HISS gives the (100) surface of FePt2Ni8 (C2/m) (18.5 Å film) a theoretical E_gap of 0.00 eV.
DFT-HSE06 gives Rh8Ru (I4/mmm) a theoretical E_gap of 0.00 eV.
r²SCAN+SOC predicts that a (10-10)-oriented CuTe2Zr6 surface (P-62m) (13.1 Å thick) has a theoretical E_gap of 0.00 eV.
DFT-r2SCAN predicts that Ge2O3 (R-3) has a theoretical E_gap of 3.21 eV.
DFT-HSE06 gives a 2D sheet of BaC2F2O6Pb2 (R-3m) (2-layer) a theoretical E_gap of 4.93 eV.
v2-sregTM gives a (11-20)-oriented Au3Pt surface (R-3m) (8.5 Å thick) a theoretical E_gap of 0.00 eV.
DFT-PBEsol gives SnGe2Si5 (I-42m) a theoretical E_gap of 0.40 eV.
HSE12s gives a (110)-oriented Cr2ScTe4 surface (C2/m) (11.3 Å thick) a theoretical E_gap of 0.00 eV.
DFT-PBEsol predicts that a (001)-oriented MoO6TaV surface (P-421m) (17.1 Å thick) has a theoretical E_gap of 0.00 eV.
HISS gives a (100)-oriented Ag4Zn3 surface (I4/mmm) (6.1 Å thick) a theoretical E_gap of 0.00 eV.
DFT-HSE06 gives AuIn2Pd8 (Immm) a theoretical E_gap of 0.00 eV.
DFT-HSE06 gives Au3CuIn (P21/c) a theoretical E_gap of 0.00 eV.